Within DFT (PBEsol), Pb₂Cd₂SnS₅ (I4mm, tetragonal) (+0.5% (110) biaxial strain) is found to have a cell volume per atom of 23 Å³ per atom. Hf₄TiSSe₉ (Cm, monoclinic) was studied in r2SCAN+D3(BJ) (remark: doubtful), where its electron effective mass equals 0.78 m_0. Within r2SCAN+D3(BJ), carbon bisulfide (Pbcn, orthorhombic) (at 2 GPa) is found to have an electron effective mass of 1.02 m_0. CuAu₅ (C2/m, monoclinic) was studied in r2SCAN meta-GGA, where its ΔHf equals 0.0 eV/atom. Within DFT (PBEsol), Rb₂CoF₄ (I4/mmm, tetragonal) ((001)-layered antiferromagnetic order) is found to have a DOS near EF (about ±0.4 eV) of 0.512 states/eV per atom, a highest spin moment of any atom of 2.615 μB and an E − E(FM start) of -0.88 meV per Co atom. Sn3Se4Te2 (P-6m2) was studied in mTASK (remark: doubtful), where its DOS near EF (about ±0.2 eV) equals 0.391 states/eV per atom. Within HSE06 hybrid DFT, Be₂Cd₃SSe₄ (I4̄m2, tetragonal) is found to have a calculated electronic band gap of 2.0 eV. arsenic(II) sulfide (P6₃/mmc, hexagonal) was studied in PBEsol+D3(BJ) (remark: doubtful: it includes the strain energy of another functional's geometry), where its energy difference ΔE with respect to the C2/c phase equals 138.0 meV/atom. CoPt₂ (I4/mmm, tetragonal) was studied in DFT (PBEsol), where its crystal density equals 18.23 g/cm^3, its mean nearest-neighbour (NN) spacing equals 2.597 Å, its lattice parameter a equals 2.699 Å, its lattice constant c equals 11.23 Å and its average distance from the Pt site to its 12 nearest neighbors equals 2.709 Å. Within DFT (PBEsol), orthorhombic antiperovskite Sr₃SiO ([010], [001] shear strain component = +6.75%) is found to have an E_strained − E_unstrained of 12.25 meV/atom and a shearing stress of 2.297 GPa. GeSi₈C₃ (P3m1, trigonal) was studied in DFT-LDA (remark: doubtful: it includes the strain energy of another functional's geometry), where its ΔHf equals 0.3 eV/atom. Within LDA+U, BaSr₂Ti₃O₉ (P4/mmm, tetragonal) (under biaxial strain of +3% in the (100) plane, other dimensions fixed) is found to have an E_strained − E_unstrained of 28.98 meV/atom and a half-trace of the in-plane stress tensor (compression negative) of 11.90 GPa. TiMo₂Si₃C₆ (P3m1, trigonal) was studied in HSE06 hybrid DFT, where its calculated electronic band gap equals 0.0 eV. lanthanum lutetium oxide (P3m1, trigonal) was studied in MACE-MPA-0 (machine-learned potential) (remark: without LO-TO splitting), where its highest-frequency Γ mode without LO–TO splitting equals 504 cm-1. Within SevenNet-0 (machine-learned potential), SnHg3S4 (I-42m) is found to have a cell volume per atom of 29 Å³ per atom. Within r2SCAN meta-GGA, NiCr₂TiO₆ (R3, rhombohedral) is found to have a cell volume per atom of 10 Å³ per atom.